Crystal	Symmetry	System	Method	Remark	Result
Fe2Pt5Zn	I4/mmm	spins alternating (100) planes	DFT (PBEsol)	-	density of states within about 0.4 eV of the Fermi energy 0.873 states/eV per atom; maximum spin magnetic moment on a single atom 2.918 μB; relative energy vs. the run started from ferromagnetic order 68.47 meV per Fe atom
Zr5In2Ge	No. 139	-	DFT (PBEsol)	-	volume 20.5 Å3/atom
InHF2	No. 194	-	HSE06 hybrid DFT	-	volume 19.8 Å3/atom
Fe3AlSn2	P6/mmm	-	DFT (PBEsol)	-	C13 56.84 GPa; C33 253.0 GPa; C44 61.62 GPa; maximum spin magnetic moment on a single atom 1.719 μB; orbital magnetic moment of the most magnetic element 0.064 μB; isotropic Poisson ratio (VRH) 0.278
HfVSe3Te	No. 156	-	vdW-DF2	-	E_f -0.89 eV/atom
K2CuAgHf2O6	No. 38	-	SevenNet-0 (machine-learned potential)	without LO-TO splitting	highest-frequency Γ mode without LO–TO splitting 691 1/cm
Ta2SnSe4	No. 44	under biaxial strain of +3.6% in the (100) plane	DFT (PBEsol)	-	volume 24.2 Å3/atom
BePbHgSe3	Cm	-	MACE-MPA-0 (machine-learned potential)	-	volume 27.9 Å3/atom